Calculated properties

Formula, Symmetry, System, Method, Remark, Result
amorphous HfO2 with 6.7 OH per nm², -, "reaction C3H7O* + H* → iPrOH at a full inhibitor layer of isopropanol (bound by iPrOH + OH* → C3H7O* + H2O; 5.0 per nm²), 1.19 nm² cell", transition-state theory on r2SCAN+rVV10, this method missed its lab check on layers' densities and losses; one patch of a glass that a learned potential made, log10[k_des(product) (s⁻¹)] at 250 °C 8.7
aq. reaction producing SiF4 + GeH4 from HF + SiF3(GeH3), -, "1 M undissociated species in pure water, implicit solvent only", LC-ωPBE-D3(BJ)/SMD//B3LYP-D4, checked against only a few measurements; the continuum hydrates HF too weakly, Gibbs free energy change for the reaction at 25 °C -102.7 kJ/mol
low-density a-InGaZnO4 model with ρ = 5.53 g·cm⁻³, -, "Ga atom (neighbours O at 1.81, 1.84 and 1.89 Å; H at 1.63 Å; nearest metal Ga at 2.99 Å; 1.63 Å from the defect) at an O vacancy holding one H (charge +1; as H on metal; the missing O was bonded to 1 In, 1 Ga and 1 Zn; nearest metals Ga at 1.7 Å, Zn at 2.0 Å, In at 2.3 Å, Ga at 2.8 Å and Ga at 3.3 Å)", LAK on r2SCAN geometries, such values missed their lab check; a learned potential made the glass; includes a lasting rearrangement of the glass, ⁷¹Ga quadrupolar coupling constant C_Q 16.0 MHz; asymmetry parameter of the nuclear quadrupole interaction 0.48
bare W(110), -, "tricarbonyl(cycloheptatriene)molybdenum adsorbed on a full inhibitor layer of (dimethylamino)trimethylsilane (bound by SiMe3(NMe2) → SiC5H14N* + ½ H2; 2.0 per nm²), less one molecule per cell,, 1.48 nm² cell", rev-vdW-DF2//r2SCAN+rVV10, not checked against measurements; the adsorbed molecule has taken so much charge that it has all but reacted, molecular ΔE_ads (negative for binding) -5.24 eV
gaseous Al(CF3)Cl⁺, -, "singlet, rearranged, cation of: chloro(trifluoromethyl)aluminium", ωB97X-D3(BJ), -, ZPE correction 0.414 eV; lowest harmonic frequency 23 cm-1; max. harmonic vib. freq. 1461 cm-1
amorphous In-Zn oxide (In:Zn = 1:3), -, "Zn atom (bonded to 4 O; 3.99 Å from the defect) at an O vacancy (charge +2; the missing O was bonded to 1 In and 3 Zn; nearest metals In at 2.1 Å, Zn at 2.3 Å, Zn at 2.7 Å, Zn at 3.1 Å and Zn at 3.2 Å)", DFT (r2SCAN), such values missed their lab check; a learned potential made the glass, ⁶⁷Zn NMR quadrupolar coupling parameter C_Q -18.1 MHz; asymmetry parameter of the nuclear quadrupole interaction 0.69
Al-for-Hf substitution in the TaN(001)/a-HfO2/TaN(001) stack (excess O: 4.8 nm⁻²), -, "N = 8.0×10¹³ cm⁻², a-HfO2 site coordinated to 7 O, 9.7 Å from the electrode's outermost plane at interface 1", DFT (r2SCAN), one site in one model, "defect charge state q at the Fermi level of the electrode -1 e; number of electrons transferred from the defect to the electrode (Bader) -0.46; Q_Bader(Al) 2.59 e; closest-neighbor bond length of the Al atom, to O 1.84 Å"
"indium zinc oxide (amorphous, 1 In per 1 Zn)", -, "Zn atom (bonded to 4 O; 3.70 Å from the defect) at interstitial H (charge -1; as a hydroxyl; nearest metals Zn at 2.2 Å, Zn at 2.4 Å, In at 2.6 Å, In at 2.6 Å and In at 2.7 Å)", DFT (r2SCAN), "not checked against measurements; a learned potential made the glass; metals trap two of the electrons, and in HSE06 such forms are almost never as stable as charge +1; includes a lasting rearrangement of the glass; without the cell's charged background, about 0.2 eV higher per unit of positive charge; with the core hole its sign may differ", "ΔE_B(Zn 1s, initial state) with respect to the pristine-film Zn average 0.10 eV; Zn 1s binding energy shift without final-state effects, relative to the same atom in the absence of the defect -0.08 eV"
rutile-phase TiO2, -, "stress-free, space group P42/mnm, the ideal rutile cell's axes a ≤ b, single domain at 0 K and fixed strain", r2SCAN+rVV10 with PBEsol's Born charges and ε∞, this method missed its lab check; undoped rutile TiO2 comes out much too soft, large-signal permittivity along c over ±1 MV/cm 304; induced polarisation along the c axis at 1 MV/cm 26.85 μC cm⁻²; c-axis energy storage density (ESD) at 1 MV/cm 11.30 J/cm³
an O vacancy near the interface of amorphous Al2O3 on β-Ga2O3(-201), -, "3.1 Å into the β-Ga2O3 from interface 2, at a site bonded to 3 Ga, Fermi level at the VBM of β-Ga2O3, against O2 molecules", hybrid DFT (HSE06), one site in one model; not checked against measurements, formation energy (q = +2) -1.98 eV; formation energy (q = +1) 1.62 eV; formation energy (q = 0) 4.71 eV
Si, -, "interstitial Ru, charge +1, spin 1/2, about D2d symmetry, nucleus: Si with 4 Si at 2.35 to 2.36 Å, 4.53 Å from the atom with the most spin, mean of 4 alike", hybrid DFT (HSE06), the isotropic part lacks core polarization, ²⁹Si principal hyperfine coupling constant (smallest in magnitude) -16.4 MHz; median-magnitude eigenvalue of A(²⁹Si) -17.0 MHz; largest-magnitude principal value of the ²⁹Si hyperfine tensor -23.4 MHz
bare Mo(110) slab, -, "reaction MoCl5 → MoCl4* + Cl* at a full inhibitor layer of pyrrole (bound by pyrrole → C4H4N* + ½ H2; 4.6 per nm²), A = 1.54 nm² per cell", r2SCAN+rVV10, "not checked against measurements; the inhibitors move aside, over an unknown barrier; the top may be a constrained point on the way into the layer", TS energy relative to separated reactants -0.88 eV
bixbyite In2O3, #206, "interstitial N, charge 0, spin 1/2, about C1 symmetry, nucleus: O with 4 In at 2.14 to 2.25 Å, 2.78 Å from the atom with the most spin", r2SCAN on HSE06 geometries, in a test radical the isotropic part was over 25% off the all-electron value, ¹⁷O hyperfine coupling (A_xx + A_yy + A_zz)/3 -7.79 MHz; b(¹⁷O) in A∥ = a + 2b -3.80 MHz
fluorinated w-ZnO(10-10) (11.9 F/nm²), -, "reaction Zn* + F* + iPrOH(g) → Zn(OiPr)* + HF(g) at a top Zn atom (originally bonded to 4 F and 1 O), surface area of 1.34 nm² per cell", rev-vdW-DF2//r2SCAN+rVV10, "not checked against measurements; the surface is metastable, as it has a lower form", reaction energy of the ligand's uptake -0.29 eV
aqueous [In(C5HF6O2)(H2O)4]²⁺ ion, -, "octahedral, singlet, ligand bound by 2 carbonyl O; ligand, in any protonation state: hexafluoroacetylacetonate", ωB97M-V/SMD//B3LYP-D4 with no outer waters, -, highest occupied orbital eigenvalue ε_H -10.051 eV; energy of the lowest unoccupied molecular orbital (which may be diffuse) -0.791 eV; continuum solvation energy -992.9 kJ/mol; dipole moment in the center-of-mass frame 26.99 D
hydrogen-terminated Ge(001)-2×1 surface, -, "reaction BCl3(g) + H* → BCl2* + HCl(g) (exchange with a surface group; the two bonds swap partners) at a surface Ge atom, A = 2.56 nm² per surface cell", transition-state theory on HSE06-D3(BJ)//r2SCAN+rVV10, not checked against measurements, "log10 of the reaction rate per free site in s⁻¹ from the gas at 1 Torr and 300 °C -6.6; log10 of the reaction rate per free site in s⁻¹ from the gas at 1 Torr and 400 °C -5.2; log10 of the reaction rate per free site in s⁻¹ from the gas at 1 Torr and 500 °C -4.2; lg(k/s⁻¹), adsorbed state → TS, at 300 °C 1.3; lg(k/s⁻¹), adsorbed state → TS, at 400 °C 3.1; lg(k/s⁻¹), adsorbed state → TS, at 500 °C 4.4"